Simulation summary

At the ωB97X-D3(BJ) level, the product complex of the gas-phase protolysis Pt(MeCp)(CH3)3 + HCl → Pt(CH3)3Cl + MeCpH (singlet; MeCpH: 1-methylcyclopentadiene) shows an entropy at 298 K and 1 bar relative to the separated reactants of -148.8 J/(mol K) and a total Hirshfeld charge on the first reactant's atoms of 0.34 e. At the ωB97X-D3(BJ) level, the reactant complex of the gas-phase ligand exchange Co(tmeda)Cl2 + AlH3 → CoH(tmeda)Cl + AlH2Cl (quartet; tmeda: tetramethylethylenediamine) shows an entropy at 298 K and 1 bar relative to the separated reactants of -147.6 J/(mol K), a total Hirshfeld charge on the first reactant's atoms of 0.34 e and a net spin population on the first reactant's atoms of 2.99. According to ωB97X-D3(BJ), an intermediate of the gas-phase ligand exchange HfCl4 + SiH2Cl2 → HfHCl3 + SiHCl3 (singlet, with both the old and the new bonds) has an entropy at 298 K and 1 bar relative to the separated reactants of -167.1 J/(mol K), a Hf-Cl distance (additional bond between the two reactants) of 2.71 Å, a Hf-Cl Mayer bond order (additional bond between the two reactants) of 0.35, a Hf-Si distance (additional bond between the two reactants) of 2.97 Å, a Hf-Si Mayer bond order (additional bond between the two reactants) of 0.20 and a total Hirshfeld charge on the first reactant's atoms of -0.03 e. According to ωB97X-D3(BJ), the gas-phase adduct of RhCl(PF3)2 with NH3 preceding oxidative addition to form RhH(NH2)Cl(PF3)2 (S = 0) has an entropy at 298 K and 1 bar relative to the separated reactants of -148.8 J/(mol K) and a total Hirshfeld charge on the first reactant's atoms of -0.24 e. According to ωB97X-D3(BJ), the encounter complex of Rh(CH$_2$CHCH$_2$)(CO) and SiH$_2$Cl$_2$ en route to the oxidative-addition product RhH(CH$_2$CHCH$_2$)(SiHCl$_2$)(CO) in the gas phase (singlet state) has an entropy at 298 K and 1 bar relative to the separated reactants of -176.0 J/(mol K), a Rh-Cl distance (additional bond between the two reactants) of 2.35 Å, a Rh-Cl Mayer bond order (additional bond between the two reactants) of 0.69 and a total Hirshfeld charge on the first reactant's atoms of 0.34 e. At the ωB97X-D3(BJ) level, a reaction intermediate of ZnCl$_2$ + Al(C$_2$H$_5$)$_3$ → Zn(C$_2$H$_5$)Cl + Al(C$_2$H$_5$)$_2$Cl (ligand exchange, gas phase) (spin multiplicity 1, containing both the breaking and the forming bonds) shows an entropy at 298 K and 1 bar relative to the separated reactants of -167.9 J/(mol K) and a total Hirshfeld charge on the first reactant's atoms of -0.02 e. At the ωB97X-D3(BJ) level, the reactant complex of the gas-phase reaction Ru(chd)(CO)2 + Si(OH)2(OSiH3)2 → RuH(OSi(OH)(OSiH3)2)(chd)(CO)2 (singlet; second reactant: a molecular model of a geminal silanol; surface modeled: silica; chd: 1,3-cyclohexadiene) shows an entropy at 298 K and 1 bar relative to the separated reactants of -217.1 J/(mol K), a Ru-Si distance (additional bond between the two reactants) of 2.39 Å, a Ru-Si Mayer bond order (additional bond between the two reactants) of 0.73, a Ru-H distance (additional bond between the two reactants) of 1.64 Å, a Ru-H Mayer bond order (additional bond between the two reactants) of 0.57 and a total Hirshfeld charge on the first reactant's atoms of 0.17 e. At the ωB97X-D3(BJ) (ωB97X-V for some structures) level, the product complex of the gas-phase ligand exchange WCl5 + Zn(C2H5)2 → W(C2H5)Cl4 + Zn(C2H5)Cl (doublet) shows an entropy at 298 K and 1 bar relative to the separated reactants of -175.0 J/(mol K). According to ωB97X-D3(BJ), the reactant complex of the gas-phase ligand exchange AlH(CH3)2 + AlH(CH3)2 → AlH2(CH3) + Al(CH3)3 (singlet state) has an entropy at 298 K and 1 bar relative to the separated reactants of -193.0 J/(mol K), a Al-Al distance (additional bond between the two reactants) of 2.59 Å, a Al-Al Mayer bond order (additional bond between the two reactants) of 0.30, a H-Al distance (additional bond between the two reactants) of 1.74 Å, a H-Al Mayer bond order (additional bond between the two reactants) of 0.47 and a total Hirshfeld charge on the first reactant's atoms of 0.00 e. According to ωB97X-D3(BJ), the reactant complex of the gas-phase protolysis IrF6 + HN(CH3)2 → Ir(N(CH3)2)F5 + HF (quartet) has an entropy at 298 K and 1 bar relative to the separated reactants of -115.3 J/(mol K), a total Hirshfeld charge on the first reactant's atoms of -0.68 e and a net spin population on the first reactant's atoms of 2.01. At the ωB97X-D3(BJ) level, the reactant complex of the gas-phase reaction HfCl4 + Si(NH2)(OSiH3)3 → Hf(NHSi(OSiH3)3)Cl3 + HCl (singlet; second reactant: a molecular model of an amino group on oxide; surface modeled: silicon oxynitride) shows an entropy at 298 K and 1 bar relative to the separated reactants of -230.3 J/(mol K), a Hf-O distance (additional bond between the two reactants) of 2.33 Å, a Hf-O Mayer bond order (additional bond between the two reactants) of 0.28 and a total Hirshfeld charge on the first reactant's atoms of -0.28 e. According to ωB97X-D3(BJ), the product complex of the gas-phase ligand exchange MoOF4 + AlH(CH3)2 → MoH(O)F3 + Al(CH3)2F (singlet) has an entropy at 298 K and 1 bar relative to the separated reactants of -168.9 J/(mol K), a Mo-C distance (additional bond between the two reactants) of 2.20 Å, a Mo-C Mayer bond order (additional bond between the two reactants) of 0.97, a F-Al distance (additional bond between the two reactants) of 1.70 Å, a F-Al Mayer bond order (additional bond between the two reactants) of 0.81 and a total Hirshfeld charge on the first reactant's atoms of -0.38 e.